Computed values

compound & space group & case & theory & remark & result \\
\hline
ordered GeSe$_{0.75}$S$_{0.25}$ & P$\bar{1}$ & Bi replacing S, atomically ordered alloy & hybrid DFT (HSE06) & may be too deep; spin-orbit coupling matters here, and is left out; not checked against measurements & transition level above valence band (0/-1) 0.47 eV; transition level below conduction band (0/-1) 0.99 eV \\
step NH$_3$* + O* → NH$_2$* + OH* on Rh(111) with a preadsorbed O coverage of 11.9 nm⁻² & - & 1.01 nm² of surface per periodic cell & rev-vdW-DF2 & not checked against measurements & reaction energy (each species adsorbed separately) 0.88 eV \\